Computed values

r²SCAN gives an In atom (bonded to 5 O; 4.00 Å from the defect) at an O vacancy (charge 0; the missing O was bonded to 2 In, 1 Ga and 1 Zn; nearest metals In at 1.9 Å, Ga at 2.2 Å, Zn at 2.4 Å, In at 2.8 Å and Ga at 3.5 Å) in amorphous In-Ga-Zn oxide (In:Ga:Zn = 2:3:1) (remark: not checked against measurements; a learned potential made the glass; with the core hole its sign may differ) an initial-state ΔBE(In 1s) vs. the In mean in the defect-free film of -0.20 eV and an initial-state In 1s core-level shift (CLS) from the same atom's binding energy in the pristine structure of -0.01 eV.
PBEsol gives Co diffusion along the Σ7 (21-30)[0001] symmetric tilt grain boundary in hcp Ru (remark: the same calculation in r2SCAN missed its lab check; may depend on the cell's width) an E_m of the Co interstitial/interstitialcy along [0001] of 1.71 eV and an E_m of the Co interstitial/interstitialcy along [45̄10] of 3.83 eV.
transition-state theory on r2SCAN+rVV10 gives one He atom in SnO₂ in non-crystalline form (at one cell's bottleneck, in a ring of 4 Sn and 4 O atoms, centred 1.54 Å from the nearest atom of the undisturbed glass, closest contact He to O 1.95 Å) (remark: not checked against measurements; a learned potential made the glass; bonds of the glass change; uncertain by an order of magnitude or more; a real film may be far more permeable) a log₁₀ gas permeability in mol·m/(m²·s·Pa), that cell, dilute limit, 25 °C of -39.8, a log₁₀ gas permeability in mol·m/(m²·s·Pa), that cell, dilute limit, 200 °C of -30.0 and a log₁₀ gas permeability in mol·m/(m²·s·Pa), that cell, dilute limit, 400 °C of -25.1.
HSE06 ΔSCF on r2SCAN+rVV10 geometries gives an N atom (in NH2; bonded to 2 H, and to Ti of the surface; accepting an H bond from O) of the adsorbed product of the step NH3 → NH2* + H* (NH3 dissociates at a bond to H) on clean (110) face of TiO₂ in the rutile structure (coverage = 0.87/nm2) (remark: the product may have lower forms) a BE(N 1s) relative to E_vac of the surface prior to adsorption (single-line experimental calibration) of 403.60 eV.
r2SCAN+rVV10//rev-vdW-DF2 predicts that CH₃C(CH₂)CH₂ adsorbate on Al/Cu-terminated θ-phase CuAl₂(101) (remark: the same calculation in rev-vdW-DF2 missed its lab check; the surface itself rearranges) has a formation energy relative to CH₄(g) and H₂(g) of 3.35 eV.
PBE0-D3(BJ)//ωB97X-D3(BJ) gives gaseous NbCl4(OtBu) (name: (tert-butoxo)tetrachloroniobium) (remark: not checked against measurements; the ion is at best metastable) an adiabatic IE of 9.27 eV.
rev-vdW-DF2//r2SCAN+rVV10 predicts that the reaction SnH3* → SnH2* + H* (decomposition of an adsorbed fragment; the group's H moves to a surface Ge atom that is bonded to its site, and its Sn atom bonds to a surface Ge atom that is bonded to its site) at neighbouring atoms of two dimers in one row (Ge-SnH3 and Ge-H) on Ge(001) 2×1 surface without co-adsorbates (surface cell area 2.56 nm²) (remark: not checked against measurements) has a reaction energy to the product, at the best site found of -0.24 eV.
r2SCAN with HSE06 band edges gives Co on Sc's site in cubic Sc2O3 in Ia-3 (on the 8a site with 6 O neighbours at a mean 2.12 Å) (remark: this method missed its lab check on levels) a no-phonon line energy for electron trapping by the defect in charge state +1 of 4.13 eV, a relaxation energy E_rel (electron capture, initial charge +1) of 0.66 eV, a ⟨ħω⟩ (e⁻ capture, initial q = +1) of 73 meV, a lower-bound estimate of the Huang–Rhys parameter S for electron trapping in charge state +1 of 9.1, a classical activation energy for non-radiative electron capture by a centre of charge +1 of 4.52 eV and a spectral width of the emission at room temperature (e⁻ capture, initial q = +1) of 0.55 eV.
rev-vdW-DF2 predicts that H(ads) on NiSi₂(111) (Si termination, Cl precoverage 8.7 nm⁻²) (1.15 nm² surface supercell) (remark: the surface itself rearranges) has a d_min(H–Si), adsorbate H to surface Si of 1.62 angstrom and a d_min(H–Ni), adsorbate H to surface Ni of 1.66 angstrom.
r2SCAN on HSE06 geometries predicts that Pt_Si in 4H-carborundum (4H polytype, charge -1, spin 3/2, on the hexagonal site of Si, about C3v symmetry, nucleus: Pt with 4 C at 2.07 to 2.09 Å, part of the defect and with the most spin) (remark: transition-metal guests' couplings missed their lab check; much of the isotropic part may be the PAW potential's error; the orbital term is left out, and may be large; in a test radical the isotropic part was over 25% off the all-electron value) has an average of the three principal values of the ¹⁹⁵Pt hyperfine tensor of -407 MHz.
HSE06-D3(BJ)//r2SCAN+rVV10 predicts that the reaction O-Ge(OEt)3* + H2O → O-Ge(OH)(OEt)2* + EtOH (co-reactant's ligand exchange; following O-H* + Ge(OEt)4 → O-Ge(OEt)3* + EtOH; the grafted Ge is bonded to one O of the surface) on α-cristobalite SiO2(101) with 4.9 single silanols per nm² (1.63 nm² cell) has a calculated pre-reaction bandgap of the thin slab with surface states included of 7.06 eV, a pre-reaction HOMO level of the slab relative to E_vac of -8.11 eV, a vacuum-referenced LUMO level of the slab prior to the reaction of -1.05 eV, a calculated thin-slab band gap including surface states at the transition state of 6.27 eV, a calculated band gap of the thin slab after the reaction step (surface states included, any gas-phase product removed) of 6.69 eV and a slab HOMO energy vs. vacuum after reaction (any gas-phase product removed) of -8.04 eV.
rev-vdW-DF2 + harmonic transition-state theory predicts that B diffusion into the stepped Ir(211) surface (1.4 B nm⁻², initial state: lowest-energy site ≤ 2.15 Å deep, final state: lowest-energy site 2.15–4.3 Å deep) (remark: not checked against measurements) has a decadic logarithm of the 200 °C rate coefficient in s⁻¹ of -13.4, a decadic logarithm of the 300 °C rate coefficient in s⁻¹ of -8.8 and a decadic logarithm of the 400 °C rate coefficient in s⁻¹ of -5.5.